Simulation summary

We ran r2SCAN on TiV5C6 (space group C2/m) and found that its D(EF) is 0.51 per eV per atom.
When Ca3Zn4Si4 (space group Immm) is calculated with r2SCAN, the worst-axis ρ0λ is 129 ×10⁻¹⁶ Ω m².